Computed values

The (110) surface of Fe4Rh5Zn intermetallic [P4/mmm] (8.4-Å-thick slab) was studied in PBEsol, where its density of states within about 0.2 eV of the Fermi energy equals 0.738 states/eV per atom, its spin polarisation near the Fermi level equals -32.29 % and its maximum atom-resolved spin moment equals 3.231 μ_B.
CaZn2GaSi (calcium zinc gallium silicide) [I-4m2] was studied in mBEEF, where its density of states within about 0.2 eV of the Fermi energy equals 0.213 states/eV per atom.
Within HSE06, the (001) surface of Ni8Al intermetallic [I4/mmm] (7.0-Å-thick slab) (remark: doubtful: the cells may be in different spin or electronic states, so their differences needn't come from the stated change) is found to have a density of states within about 0.2 eV of the Fermi energy of 0.171 states/eV per atom, a spin polarisation near the Fermi level of 28.65 % and a maximum atom-resolved spin moment of 0.993 μ_B.
Within PBEsol, the (10-10) surface of IrZnGa intermetallic [P-62m] (20.5-Å-thick slab) is found to have a density of states within about 0.2 eV of the Fermi energy of 0.404 states/eV per atom.
The (100) surface of YbRu2Ge2 [I4/mmm] (10.5 Å film) was studied in HSEsol (remark: doubtful), where its density of states within about 0.2 eV of the Fermi energy equals 0.312 states/eV per atom.
IrSnTe4 (iridium tin telluride) [C2/m] was studied in optB88-vdW, where its density of states within about 0.2 eV of the Fermi energy equals 0.408 states/eV per atom.
The (110) surface of Ta3Nb2W5 [P2/m] (4.7 Å film) was studied in optPBE-vdW, where its density of states within about 0.2 eV of the Fermi energy equals 1.001 states/eV per atom.
The (10-11) surface of Au7Ag6 [R-3m] (9.3 Å film) was studied in HSE06 (remark: doubtful: the k-mesh, or the interpolation on it, may be too coarse), where its density of states within about 0.2 eV of the Fermi energy equals 0.208 states/eV per atom.
Within PBEsol, NaTmS2 (sodium thulium sulfide) [R-3m] is found to have a density of states within about 0.2 eV of the Fermi energy of 2.145 states/eV per atom, an avg. Fermi velocity v_F of 0.516 10⁵ m/s, a spin polarisation near the Fermi level of -94.05 % and a maximum atom-resolved spin moment of 1.669 μ_B.
Within PBEsol, a (0001)-cut slab of Ag3Cu intermetallic (approximately 9 Å thick) is found to have a density of states within about 0.2 eV of the Fermi energy of 0.227 states/eV per atom.
Within PBEsol, the (10-10) surface of Mg6ZnIn2 intermetallic [P-62m] (7.0-Å-thick slab) is found to have a density of states within about 0.2 eV of the Fermi energy of 0.453 states/eV per atom.
The (111) surface of CaTl3 intermetallic [Pm-3m] (22.0-Å-thick slab) was studied in HISS, where its density of states within about 0.2 eV of the Fermi energy equals 0.460 states/eV per atom.
TiNbV intermetallic [P4/nmm] was studied in HSE06, where its density of states within about 0.2 eV of the Fermi energy equals 1.062 states/eV per atom.
The (101) surface of La3Zn2 intermetallic [I4/mmm] (11.0-Å-thick slab) was studied in HSE06, where its density of states within about 0.2 eV of the Fermi energy equals 0.835 states/eV per atom.
Within PBEsol, the (10-11) surface of PtAg2 intermetallic [P-3m1] (6.9-Å-thick slab) is found to have a density of states within about 0.2 eV of the Fermi energy of 0.462 states/eV per atom.
Within PBEsol, the (001) surface of LaPtGe2 (lanthanum platinum germanide) [Cmcm] (6.6-Å-thick slab) is found to have a density of states within about 0.2 eV of the Fermi energy of 0.848 states/eV per atom.
Hf2TiNbN4 (hafnium titanium niobium nitride) [I-4m2] was studied in PBEsol, where its density of states within about 0.2 eV of the Fermi energy equals 0.406 states/eV per atom, its G_H equals 168.5 GPa, its VRH Young's modulus equals 424.6 GPa, its elastic stiffness coefficient c11 equals 650.4 GPa, its elastic stiffness coefficient c12 equals 118.4 GPa and its elastic stiffness coefficient c13 equals 116.9 GPa.
The (110) surface of CaLaS2 (calcium lanthanum sulfide) [P4/mmm] (8.6-Å-thick slab) was studied in r2SCAN+SOC (remark: doubtful), where its density of states within about 0.2 eV of the Fermi energy equals 0.329 states/eV per atom.
A (11-20)-cut slab of Pd2AsTe (approximately 8 Å thick) was studied in optB88-vdW, where its density of states within about 0.2 eV of the Fermi energy equals 0.472 states/eV per atom.
A (11-20) film of TaNi2P2 (about 15 Å thick (on the ordered crystal's own axes)) was studied in LDA, where its density of states within about 0.2 eV of the Fermi energy equals 0.565 states/eV per atom.
A (110)-cut slab of Zr2AsN (film thickness ~8 Å, {100}-oriented with respect to the parent cubic axes, P in place of the outermost As) was studied in rev-vdW-DF2 (remark: doubtful), where its density of states within about 0.2 eV of the Fermi energy equals 0.530 states/eV per atom.
Within TASK, the (101) surface of Nb2Si (niobium silicide) [I4/mcm] (5.9-Å-thick slab) is found to have a density of states within about 0.2 eV of the Fermi energy of 0.654 states/eV per atom.
The (10-10) surface of Mg2Ir3Sb (magnesium iridium antimonide) [P-3m1] (7.7-Å-thick slab) was studied in HISS, where its density of states within about 0.2 eV of the Fermi energy equals 0.440 states/eV per atom.
Within r²SCAN, the L21 SnCuRh2(110) surface (4.3-Å-thick slab) is found to have a density of states within about 0.2 eV of the Fermi energy of 1.059 states/eV per atom.